F at the coincidence-lattice interface between Ir(111) and Si-terminated 3C-SiC(111), 1 solute per 0.77 nm², 4:3 surface unit cell match, twist angle 30°, SiC strain 1.9% and 1.9% | DFT (PBEsol) (remark: not checked against measurements; an idealized interface, with no sites tried inside the SiC) | segregation energy at the most stable site, relative to a substitutional site in bulk Ir (negative = favorable segregation): -2.39 eV
W at the Ir(111)/α-quartz SiO2(0001) coincidence interface with O-terminated SiO2, on the highest-compression Ir site, 1 solute per 0.83 nm², 13:4 surface-cell ratio, 13.9° in-plane rotation, SiO2 under -0.4% and -0.4% strain | DFT (r2SCAN) (remark: not checked against measurements; an idealized interface, with no sites tried inside the SiO2; the partner has distorted) | ΔE_seg (bulk Ir substitutional reference, negative = exothermic segregation): -0.82 eV
cobalt at the [1-10] tilt Σ11 (113) symmetric coincidence-site-lattice grain boundary in FCC Ir, area per solute atom of 0.86 nm² | DFT (r2SCAN) (remark: this method missed its lab check) | segregation energy at the most stable site, relative to a substitutional site in bulk Ir (negative = favorable segregation): -0.12 eV
Si at the coincidence interface of Ir(111) with Ta-terminated WC-type TaN(0001), one solute atom per 1.02 nm², matched at 16:13 surface cells, rotated by 13.9°, TaN strained by 2.7% and 2.7% | RPBE (remark: not checked against measurements; an idealized interface, with no sites tried inside the TaN) | segregation energy at the most stable site, relative to a substitutional site in bulk Ir (negative = favorable segregation): -0.18 eV
nickel at the coincidence-lattice interface of iridium (111) with the titanium-terminated (111) face of TiN, solute substitution for Ir at a distance of 1.2 Å from the interface plane, one solute per 1.02 nm², 16:13 surface-cell coincidence, 13.9° rotation, strain on TiN 0.8% and 0.8% | DFT (r2SCAN) (remark: not checked against measurements; an idealized interface, with no sites tried inside the TiN) | ΔE_seg (bulk Ir substitutional reference, negative = exothermic segregation): -0.21 eV
manganese at the coincidence-lattice interface of iridium (111) with the (0001) face of β-phase Si3N4, 1 solute per 1.60 nm², 25:3 surface unit cell match, twist angle 30°, Si3N4 strain 3.2% and 3.2% | RPBE (remark: not checked against measurements; an idealized interface, with no sites tried inside the Si3N4) | segregation energy at the most stable site, relative to a substitutional site in bulk Ir (negative = favorable segregation): -0.37 eV
chlorine at the coincidence-lattice interface between the (111) face of Ir and the (0001) face of Ti, substituting on the most compressed Ir site, one solute atom per 1.02 nm², matched at 16:13 surface cells, rotated by 13.9°, Ti strained by 2.7% and 2.7% | DFT (r2SCAN) (remark: not checked against measurements; an idealized interface, with no sites tried inside the Ti; the interface's composition is only metastable; a lower structure may exist; a lower, rearranged form isn't counted) | ΔE_seg (bulk Ir substitutional reference, negative = exothermic segregation): -0.54 eV
Cl at the coincidence interface of Ir(111) with bcc Ta(110), one solute atom per 0.77 nm², matched at 6:5 surface cells, rotated by 19.5°, Ta strained by 0.8% and -1.3% | RPBE (remark: not checked against measurements; an idealized interface, with no sites tried inside the Ta) | segregation energy at the most stable site, relative to a substitutional site in bulk Ir (negative = favorable segregation): -1.74 eV
S at the coincidence interface of Ir(111) with two sheets of graphene, most stable interstitial site, one solute atom per 0.83 nm², matched at 13:16 surface cells, rotated by 13.9°, graphene strained by -0.5% and -0.5% | r2SCAN+rVV10 (remark: not checked against measurements; an idealized interface, with no sites tried inside the graphene) | ΔE_seg (bulk Ir substitutional reference, negative = exothermic segregation): -3.58 eV
O segregant at the Al-terminated Ir(111)/α-Al2O3(0001) coincidence interface, 1 solute per 0.77 nm², 3:1 surface unit cell match, twist angle 30°, Al2O3 strain -1.1% and -1.1% | DFT (r2SCAN) (remark: not checked against measurements; an idealized interface, with no sites tried inside the Al2O3; the cell's two interfaces act on each other across the thin layer) | segregation energy at the most stable site, relative to a substitutional site in bulk Ir (negative = favorable segregation): -1.75 eV